With LAK on r2SCAN geometries, we obtain for ZnO (P63mc) with La on 6.25% of the Zn sites (2.6×10²¹ cm⁻³) (periodic array of neutral dopants, at the undoped r2SCAN lattice, no spin-orbit coupling) (remark: not checked against measurements) an εF − εc for the undoped host with a jellium background at matched electron concentration of 1.746 eV.
With TASK on r2SCAN geometries, we obtain for Sn-doped β-Ga2O3 (C2/m, 8.33% of Ga sites substituted, 3.2×10²¹ cm⁻³) (neutral impurity under periodic boundary conditions, site surrounded by 6 O, site-symmetry group m (Cs), cell held at the undoped r2SCAN lattice, without spin-orbit coupling) (remark: not checked against measurements) an electron Fermi energy (EF − Ec) from the unperturbed host band structure at the same carrier concentration of 1.813 eV and a DOS at the Fermi level in the rigid-band approximation (undoped host, same electron density) of 3.6e+21 per eV per cm³.
Calculations on tin-doped GaAs (F-43m) with a dopant concentration of 6.9×10²⁰ atoms/cm³ (3.12% of the gallium replaced) (periodic dopants in charge state q = 0, undoped lattice parameters from r2SCAN, w/o SOC) with DFT-r2SCAN (remark: not checked against measurements) yield an electron Fermi energy (EF − Ec) from the unperturbed host band structure at the same carrier concentration of 0.747 eV and a DOS at the Fermi level in the rigid-band approximation (undoped host, same electron density) of 3.3e+21 per eV per cm³.
With DFT-r2SCAN, we obtain for silicon (space group Fd-3m) with a substitutional arsenic concentration of 1.5×10²¹ atoms/cm³ (3.12 at.%) (periodic dopants in charge state q = 0, undoped lattice parameters from r2SCAN, w/o SOC) (remark: not checked against measurements) an electron Fermi energy (EF − Ec) from the unperturbed host band structure at the same carrier concentration of 0.349 eV and a DOS at the Fermi level in the rigid-band approximation (undoped host, same electron density) of 7.8e+21 per eV per cm³.